Simulation summary

- fcc Cu with interstitial B at its Σ5 (210)[001] symmetric tilt grain boundary, B boundary coverage Γ = 1/(0.14 nm²), extension normal to the boundary at 0 K with the in-plane lattice clamped, bicrystal with 30 sites, least width 3.6 Å and 12 Å between adjacent boundaries, its length with clean boundaries defining zero strain: DFT (r2SCAN) d_Cu–Cu, most-stretched bond, at σ_max 3.22 Å, radius of the largest void at peak stress, measured to the nearest nucleus 1.8 Å, largest lateral relative displacement of neighbouring atom pairs at maximum stress 0.3 Å
- SnCu3 (Pmmn), D0ₐ-type (b < c < a), shear on the (010) plane in the [100] direction, all other stresses relaxed to zero: DFT (r2SCAN) interatomic distance of the Cu-Cu neighbours stretched most by the load at 17.5% strain in shear 2.985 Å, interatomic distance of the Cu-Cu neighbours stretched most by the load at 19.2% strain in shear 3.029 Å, interatomic distance of the Cu-Cu neighbours stretched most by the load at 21% strain in shear 3.073 Å